chlorine-passivated Si0.5Ge0.5(100)-(2×1) surface with a single Cl on every dimer atom, reaction SiCl4 → SiCl3* + Cl* (opening one of the surface's Si-Ge bonds), slab cell with a surface area of 1.22 nm²
functional: r²SCAN+rVV10
remark: one random arrangement of the alloy
Si-Ge distance at the transition state (a bond that the reaction forms): 2.94 Å
Cl-Si distance at the transition state (a bond that the reaction forms): 2.42 Å
Si-Cl distance at the transition state (a bond that the reaction breaks): 2.19 Å
Ge-Si distance at the transition state (a bond that the reaction breaks): 3.59 Å
lower bound on the transition state's imaginary frequency: 112 cm-1
zero-point correction to the transition-state energy (relative to the separated reactants): -0.01 eV